{"formula": "Cu2GeSeTe3Zn", "sg": "P1", "xc": "SevenNet-l3i5 (machine-learned potential)", "bulk modulus [GPa]": 52}
{"formula": "AgAuZr6", "sg": "Pm-3", "xc": "GGA-PBEsol", "bulk modulus [GPa]": 121}
{"formula": "AsHgInSe", "sg": "R3m", "xc": "r²SCAN", "bulk modulus [GPa]": 53}
{"formula": "Cs2H6IrK", "sg": "Fm-3m", "xc": "vdW-DF2", "bulk modulus [GPa]": 26}
{"formula": "C3Si2Ta", "sg": "I-4m2", "xc": "SevenNet-l3i5 (machine-learned potential)", "bulk modulus [GPa]": 171}
{"formula": "AgAlSe2", "sg": "P-4m2", "xc": "GGA-PBEsol", "bulk modulus [GPa]": 62}
{"formula": "Ga2Rh2Sn", "sg": "P-3m1", "xc": "HSE", "bulk modulus [GPa]": 152}
{"formula": "strontium metaphosphate (SrP2O6)", "sg": "P-31m", "xc": "PET-MAD-S 1.6 (machine-learned potential)", "bulk modulus [GPa]": 154}
{"formula": "HgLi2SeSnTe3", "sg": "Cm", "xc": "GGA-PBEsol", "bulk modulus [GPa]": 29}
{"formula": "BaLa2O2", "sg": "I4/mmm", "xc": "HSE", "bulk modulus [GPa]": 28}
{"formula": "Ni2SrZn3", "sg": "P6/mmm", "xc": "GGA-PBEsol", "bulk modulus [GPa]": 92}
{"formula": "ordered Sr2Zn0.5Mg0.5", "sg": "P4/mmm", "xc": "HSE12s", "bulk modulus [GPa]": 16}
{"formula": "AlIn4P4Sb", "sg": "R3m", "xc": "GGA-PBEsol", "bulk modulus [GPa]": 62}
{"formula": "BO4RbTi", "sg": "F-43m", "xc": "PET-OMat-S (machine-learned potential)", "bulk modulus [GPa]": 117}
{"formula": "Ag2Cu3", "sg": "C2/m", "xc": "MACE-MPA-0 (machine-learned potential)", "bulk modulus [GPa]": 107}
{"formula": "AlPtTa", "sg": "F-43m", "xc": "GGA-PBEsol", "bulk modulus [GPa]": 190}
{"formula": "ZrAuZn", "sg": "P63/mmc", "xc": "PET-OMat-S (machine-learned potential)", "bulk modulus [GPa]": 118}
{"formula": "Ag2CuPd", "sg": "I4/mmm", "xc": "HSE", "bulk modulus [GPa]": 114}
{"formula": "AgIn5S4Se4", "sg": "P-42m", "xc": "PET-OMat-S (machine-learned potential)", "bulk modulus [GPa]": 26}
{"formula": "C2Ta2VW", "sg": "Pm", "xc": "GGA-PBEsol", "bulk modulus [GPa]": 274}
{"formula": "MgP2Sn2", "sg": "Cmc2_1", "xc": "GGA-PBEsol", "bulk modulus [GPa]": 43}
{"formula": "AsMg2Na2Sb", "sg": "P4mm", "xc": "PET-OMat-S (machine-learned potential)", "bulk modulus [GPa]": 30}
{"formula": "Ge2Si4WZr2", "sg": "C222", "xc": "GGA-PBEsol", "bulk modulus [GPa]": 159}
{"formula": "CuIr", "sg": "P4/nmm", "xc": "GGA-PBEsol", "bulk modulus [GPa]": 246}
{"formula": "Ag2CdSnSe2Te2", "sg": "Fmm2", "xc": "GGA-PBEsol", "bulk modulus [GPa]": 48}
{"formula": "MgPb5", "sg": "P-62m", "xc": "GGA-PBEsol", "bulk modulus [GPa]": 45}
{"formula": "Na2TlInCl4", "sg": "P2/m", "xc": "MACE-MPA-0 (machine-learned potential)", "bulk modulus [GPa]": 19}
{"formula": "AgMgPdPt", "sg": "Pmmm", "xc": "PET-OMAD-S (machine-learned potential)", "bulk modulus [GPa]": 139}
{"formula": "PdPtRhZr", "sg": "Pmmm", "xc": "BEEF-vdW", "bulk modulus [GPa]": 188}
{"formula": "Al2CuTa", "sg": "P4/mmm", "xc": "PET-OMAD-S (machine-learned potential)", "bulk modulus [GPa]": 144}
{"formula": "In3Ir2Mg3Pd", "sg": "P-62m", "xc": "SevenNet-l3i5 (machine-learned potential)", "bulk modulus [GPa]": 107}
{"formula": "CoGeW", "sg": "P6_3mc", "xc": "HSE", "bulk modulus [GPa]": 201}